SrMnO3 in C2221, orthorhombic / r²SCAN+U / magnetic moment 0.00 μ_B/atom